Simulation summary

tetragonal Li3Al2SbTe2Br2 (I-4m2) by HSE -> computed Eg 2.23 eV